An O atom (bonded to W, and to Al and Ru of the surface) of intact adsorbed WOCl4 on bare RuAl(110) (coverage 1.00 per nm²) was studied in r2SCAN ΔSCF on r2SCAN+rVV10 geometries (remark: not checked against measurements; at best metastable, as a reacted form is lower), where its core-level O 1s binding-energy shift (relative to O bonded to W in gaseous WOCl4, after adding the adsorbate-free surface's work function) equals -3.31 eV, its initial-state part of the O 1s shift (relative to O bonded to W in gaseous WOCl4, after adding the adsorbate-free surface's work function) equals -0.66 eV and its final-state (screening) part of the O 1s shift (relative to O bonded to W in gaseous WOCl4, after adding the adsorbate-free surface's work function) equals -2.65 eV.
Within HSE06 ΔSCF on r2SCAN geometries, Sn_Zr in monoclinic ZrO2 (P21/c, monoclinic) (charge -2, atom: O with 2 Zr at 1.99 to 2.10 Å and 1 Sn at 2.17 Å, 2.2 Å from the defect) (remark: such values missed their lab check) is found to have a core-level O 1s binding-energy shift (relative to the same site in the perfect crystal) of -0.77 eV and a core-level O 1s binding-energy shift (relative to the mean over O's sites in the perfect crystal) of -1.02 eV.
Within r2SCAN ΔSCF, an O atom (of a hydroxyl; neighbours In at 2.19 Å (which has 6 O), In at 2.20 Å (6 O); H at 0.965 Å; 0.97 Å from the defect) at interstitial H (charge +1; as a hydroxyl; nearest metals In at 2.7 Å, In at 2.7 Å, Ga at 2.9 Å, In at 3.6 Å and Ga at 4.0 Å) in low-density amorphous InGaZnO4 (5.53 g/cm³) (remark: a learned potential made the glass; without the cell's charged background, about 0.2 eV higher per unit of positive charge) is found to have a core-level O 1s binding-energy shift (relative to its element's mean in the defect-free film) of 1.08 eV.
An O atom (bonded to 2 Al at 1.73 to 1.82 Å with an angle of 134°; 2.7 Å into the amorphous Al2O3 from the interface) in a stack of Al2O3 on cation-terminated In0.5Ga0.5As(001) was studied in HSE06 ΔSCF (remark: atoms' shifts narrowly missed their lab check; one small model of the interface; the alloy is an ordered stand-in), where its core-level O 1s binding-energy shift (relative to the mean line inside the amorphous Al2O3) equals -1.39 eV.
An O atom (neighbours Zn at 1.95 Å (which has 4 O), In at 2.08 Å (5 O), Ga at 2.15 Å (5 O), Zn at 2.18 Å (5 O)) in amorphous In-Ga-Zn oxide (In:Ga:Zn = 2:1:2) (defect-free, quenched sample 2) was studied in r2SCAN ΔSCF (remark: not checked against measurements; a learned potential made the glass), where its core-level O 1s binding-energy shift (relative to its element's mean in the defect-free film) equals -0.70 eV.
Within HSE06 ΔSCF, an O atom (bonded to 3 Al at 1.72 to 2.00 Å; 1.9 Å from the defect's centre; 2.9 Å into the amorphous Al2O3 from the interface at the N face (000-1) of GaN) at interstitial H (charge +1; 3.5 Å into the amorphous Al2O3 from the interface at the N face (000-1) of GaN) in a stack of Al2O3 on GaN(0001) (remark: atoms' shifts narrowly missed their lab check; one small model of the interface; the glass has partly ordered; includes a wider rearrangement of the stack) is found to have a core-level O 1s binding-energy shift (relative to the mean line inside the amorphous Al2O3 without the defect) of 0.69 eV.
An O atom (of a hydroxyl; neighbours Zn at 1.96 Å (which has 4 O), Zn at 2.01 Å (4 O), In at 2.36 Å (5 O); H at 0.980 Å; 0.98 Å from the defect) at interstitial H (charge +1; as a hydroxyl; nearest metals Zn at 2.3 Å, Zn at 2.4 Å, Zn at 2.5 Å, Zn at 2.6 Å and In at 2.7 Å) in amorphous oxide with a metal composition of In:Ga:Zn = 1:1:4 was studied in r2SCAN ΔSCF (remark: a learned potential made the glass; without the cell's charged background, about 0.2 eV higher per unit of positive charge), where its core-level O 1s binding-energy shift (relative to its element's mean in the defect-free film) equals 1.96 eV.
An O atom (neighbours Ga at 1.84 Å (which has 4 O), Ga at 1.90 Å (5 O), Ga at 1.91 Å (3 O); 3.06 Å from the defect) at an O vacancy (charge 0; the missing O was bonded to 3 Ga; nearest metals Ga at 1.5 Å, Ga at 1.7 Å, Ga at 2.2 Å, Ga at 3.3 Å and Ga at 3.5 Å) in Ga2O3 (amorphous) was studied in LAK ΔSCF on r2SCAN geometries (remark: not checked against measurements; a learned potential made the glass), where its core-level O 1s binding-energy shift (relative to its element's mean in the defect-free film) equals 0.01 eV.
Within LAK ΔSCF on r2SCAN geometries, an O atom (neighbours Zn at 1.86 Å (which has 4 O), Zn at 1.87 Å (3 O), Zn at 1.95 Å (4 O); 2.81 Å from the defect) at an O vacancy holding two H (charge 0; as two H on metals; the missing O was bonded to 4 Zn; nearest metals Zn at 1.7 Å, Zn at 1.8 Å, Zn at 2.8 Å, Zn at 2.9 Å and Zn at 3.7 Å) in amorphous Ga-Zn mixed oxide with a molar Ga-to-Zn ratio of 1:5 (remark: not checked against measurements; a learned potential made the glass) is found to have a core-level O 1s binding-energy shift (relative to its element's mean in the defect-free film) of -0.48 eV.
Within r2SCAN ΔSCF, an O atom (neighbours Ga at 1.84 Å (which has 5 O), Zn at 1.97 Å (5 O), In at 2.17 Å (6 O), In at 2.20 Å (4 O); 3.68 Å from the defect) at an O vacancy holding one H (charge -1; as H on metal; the missing O was bonded to 3 In; nearest metals In at 1.8 Å, In at 1.9 Å, In at 2.1 Å, Ga at 3.5 Å and In at 3.7 Å) in amorphous oxide with a metal composition of In:Ga:Zn = 3:1:1 (remark: not checked against measurements; a learned potential made the glass; it may ionize in a larger cell; metals trap two of the electrons, and in HSE06 such forms are almost never as stable as charge +1; without the cell's charged background, about 0.2 eV higher per unit of positive charge) is found to have a core-level O 1s binding-energy shift (relative to its element's mean in the defect-free film) of -0.10 eV.
An O atom (bonded to 1 Si at 1.61 Å and 2 Hf at 2.10 to 2.55 Å; 1.0 Å into the amorphous HfO2 from the SiO2/HfO2 interface nearest the channel's upper face) in a stack of HfO2/SiO2 doped with La on (001)-oriented Si was studied in PBEsol ΔSCF on HSE06 geometries (remark: atoms' shifts narrowly missed their lab check; one small model of the interface; includes this model's interface dipole), where its core-level O 1s binding-energy shift (relative to the mean line inside the amorphous SiO2 on the channel's upper face) equals -1.05 eV, its initial-state part of the O 1s shift (relative to the mean line inside the amorphous SiO2 on the channel's upper face) equals -0.38 eV and its final-state (screening) part of the O 1s shift (relative to the mean line inside the amorphous SiO2 on the channel's upper face) equals -0.67 eV.
An O atom (neighbours Zn at 1.91 Å (which has 4 O), In at 2.15 Å (5 O), In at 2.35 Å (6 O), In at 2.43 Å (6 O); 2.79 Å from the defect) at an O vacancy (charge +2; the missing O was bonded to 2 In and 2 Zn; nearest metals Zn at 1.9 Å, In at 2.2 Å, In at 2.3 Å, Zn at 2.6 Å and Ga at 3.2 Å) in amorphous In-Ga-Zn oxide (In:Ga:Zn = 5:1:6) was studied in LAK ΔSCF on r2SCAN geometries (remark: not checked against measurements; a learned potential made the glass; without the cell's charged background, about 0.2 eV higher per unit of positive charge), where its core-level O 1s binding-energy shift (relative to its element's mean in the defect-free film) equals -0.28 eV.
Within HSE06 ΔSCF, an O atom (bonded to 2 Al at 1.78 to 1.81 Å and 1 Zn at 2.20 Å; 4.1 Å from the defect's centre; 0.6 Å into the amorphous Al2O3 from the interface) at an O vacancy with 2 N in place of 2 O beside it (charge +3; spin moment 1 μB; 1.3 Å into the amorphous Al2O3 from the interface) in a stack of a-Al2O3-coated a-InGaZn4O7 (remark: atoms' shifts narrowly missed their lab check; one small model of the interface; the mean of any spin-split line; includes a wider rearrangement of the stack; atoms move off their sites; includes this model's interface dipole) is found to have a core-level O 1s binding-energy shift (relative to the mean line inside the amorphous InGaZn4O7 without the defect) of 0.97 eV.
Within HSE06 ΔSCF on r2SCAN+rVV10 geometries, a surface O atom (bonded to 3 La, and to Hf of the adsorbate; 0.5 Å above the adsorbate-free surface's top heavy atom) beside the adsorbed product of the step HfCl4 → HfCl3* + Cl* on hexagonal La2O3 with a bare (0001) surface (surface concentration Γ = 0.83 nm⁻²) (remark: its lab check passed, but had no case like this; the substrate's O line converged slowly; the product may have lower forms; a little less sure, as it converged slowly) is found to have a core-level O 1s binding-energy shift (relative to the substrate's own line) of 1.13 eV.
Within PBEsol ΔSCF on r2SCAN geometries, an O atom (bonded to 3 Hf at 2.08 to 2.23 Å; 2.3 Å from the defect's centre; 3.6 Å into the monoclinic HfO2(010) from the electrode's outer plane) at H on O's site (1.8 Å into the monoclinic HfO2(010) from the electrode's outer plane) in a stack of (010)-oriented monoclinic HfO2 between two (001)-oriented TiN electrodes (remark: atoms' shifts narrowly missed their lab check; one small model of the interface; the stack has a lower, rebuilt form; the shift's zero is unsure by a few tenths of an eV) is found to have a core-level O 1s binding-energy shift (relative to the mean line 3 to 5.5 Å from the metal in the monoclinic HfO2(010) without the defect) of -0.17 eV, an initial-state part of the O 1s shift (relative to the mean line 3 to 5.5 Å from the metal in the monoclinic HfO2(010) without the defect) of 0.08 eV and a final-state (screening) part of the O 1s shift (relative to the mean line 3 to 5.5 Å from the metal in the monoclinic HfO2(010) without the defect) of -0.25 eV.
An O atom (bonded to O and 2 Hf of the surface) of adsorbed atomic O on a-HfO2 with OH coverage of 6.7 nm⁻² (surface concentration Γ = 0.84 nm⁻²) was studied in HSE06 ΔSCF on r2SCAN+rVV10 geometries (remark: not checked against measurements; one small patch, and a learned potential made the glass; a bond of the surface opens; less sure, as electrons probably drifted into a level that the hole pulls down), where its core-level O 1s binding-energy shift (relative to O bonded to 2 H in gaseous H2O) equals -3.37 eV.
Si on Hf's site next to interstitial O in HfZrO4 (Pc) (polar orthorhombic phase, Hf and Zr in alternate (001) planes, charge -2, on the O site with 2 Hf at 2.04 to 2.13 Å and 1 Zr at 2.17 Å and the O site with 2 Zr at 2.03 to 2.16 Å and 1 Hf at 2.13 Å, atom: O with 1 Si at 1.66 Å, 1 Hf at 2.18 Å and 1 Zr at 2.24 Å, part of the defect) was studied in r2SCAN ΔSCF (remark: such values missed their lab check), where its core-level O 1s binding-energy shift (relative to the mean over O's sites in the perfect crystal) equals -0.14 eV, its initial-state part of the O 1s shift (relative to the mean over O's sites in the perfect crystal) equals -0.55 eV and its final-state (screening) part of the O 1s shift (relative to the mean over O's sites in the perfect crystal) equals 0.41 eV.
Within HSE06 ΔSCF on r2SCAN+rVV10 geometries, an O atom (in O2; bonded to O, and to C of the surface) of reacted O2 (turned into CH3O2 (with CH3 from the slab, on Si)) on amorphous SiO2 with a surface Si-CH3 density of 4.1 nm⁻² (surface concentration Γ = 0.69 nm⁻²) (remark: not checked against measurements; one small patch, and a learned potential made the glass; other products may be lower; less sure, as electrons probably drifted into a level that the hole pulls down) is found to have a core-level O 1s binding-energy shift (relative to O bonded to 2 H in gaseous H2O) of -0.57 eV.
Within PBEsol ΔSCF on HSE06 geometries, an O atom (bonded to 3 Hf at 2.06 to 2.12 Å; 1.5 Å from the defect's centre; 5.9 Å into the amorphous HfO2 from the interface) at interstitial H (charge +1; 4.7 Å into the amorphous HfO2 from the interface) in a stack of a-HfO2-coated a-Al2O3 (remark: atoms' shifts narrowly missed their lab check; one small model of the interface) is found to have a core-level O 1s binding-energy shift (relative to the same atom without the defect) of 0.44 eV, an initial-state part of the O 1s shift (relative to the same atom without the defect) of 0.40 eV and a final-state (screening) part of the O 1s shift (relative to the same atom without the defect) of 0.04 eV.
Within r2SCAN ΔSCF, an O atom (neighbours In at 2.09 Å (which has 5 O), In at 2.13 Å (4 O), Zn at 2.17 Å (4 O), In at 2.39 Å (5 O); 1.39 Å from the defect) at an O vacancy (charge +2; the missing O was bonded to 4 In; nearest metals In at 2.1 Å, In at 2.4 Å, In at 2.6 Å, In at 2.6 Å and Zn at 3.4 Å) in amorphous In-Ga-Zn oxide (In:Ga:Zn = 10:1:1) (remark: not checked against measurements; a learned potential made the glass; without the cell's charged background, about 0.2 eV higher per unit of positive charge) is found to have a core-level O 1s binding-energy shift (relative to its element's mean in the defect-free film) of 1.12 eV.
An O atom (bonded to 1 C at 1.42 Å and 1 Al at 1.69 Å with an angle of 164°; 0.5 Å into the amorphous Al2O3 from the interface at the C face (000-1) of 4H-SiC) in a stack of Al2O3 layer on the 4H-SiC(0001) surface was studied in r2SCAN ΔSCF on HSE06 geometries (remark: atoms' shifts narrowly missed their lab check; one small model of the interface), where its core-level O 1s binding-energy shift (relative to the mean line inside the amorphous Al2O3) equals -0.65 eV.
Within PBEsol ΔSCF on r2SCAN+rVV10 geometries, an O atom (bonded to 2 Si of the surface) of reacted N2O (split into N2 (on Co) and O (on Si)) on bare CoSi2(111), ending in a Si-Co-Si trilayer (coverage 0.91 per nm²) (remark: not checked against measurements; other products may be lower) is found to have a core-level O 1s binding-energy shift (relative to O bonded to N in gaseous N2O, after adding the adsorbate-free surface's work function) of -6.10 eV.
Within LAK ΔSCF on r2SCAN geometries, an O atom (neighbours Ga at 1.87 Å (which has 4 O), Ga at 1.92 Å (3 O), In at 2.09 Å (5 O); 2.3 Å from the defect) at an O vacancy (charge 0; the missing O was bonded to 1 In, 1 Ga and 1 Zn; nearest metals Ga at 1.4 Å, Zn at 1.6 Å, In at 2.4 Å, Ga at 3.1 Å and In at 3.4 Å) in amorphous oxide with a metal composition of In:Ga:Zn = 1:3:2 (remark: not checked against measurements; a learned potential made the glass) is found to have a core-level O 1s binding-energy shift (relative to its element's mean in the defect-free film) of -0.14 eV.
Within PBEsol ΔSCF on r2SCAN+rVV10 geometries, an O atom (in a molecule with no bond to the surface; bonded to H and C; donating an H bond to O) of intact adsorbed CF3COOH on amorphous Al2O3 with 7.2 OH per nm² (coverage 0.90 per nm²) (remark: not checked against measurements; one small patch, and a learned potential made the glass; the surface is metastable, as it has a lower form; at best metastable, as a reacted form is lower) is found to have a core-level O 1s binding-energy shift (relative to O bonded to H and C in gaseous CF3COOH) of -2.85 eV.